Simulation summary

At the r²SCAN level, CaSnF4 in P4/mmm shows a V_zz(Ca) of 0.49 ×10²¹ V/m², an EFG asymmetry (Ca) of 0.00, a Ca NQCC (absolute value) of 0.483 MHz, a highest zero-field quadrupole resonance frequency of the Ca nuclei of 0.103 MHz, a V_zz(Sn) of -0.92 ×10²¹ V/m² and an EFG asymmetry (Sn) of 0.00.